| Formula | System | Functional | Total energy per atom referenced to zero strain [meV/atom] | Uniaxial stress (tension positive) [GPa] |
|---|---|---|---|---|
| gamma-triphosphorus pentanitride | -2% strain applied along the [100] axis | PET-MAD-S 1.6 (machine-learned potential) | 10.12 | -17.64 |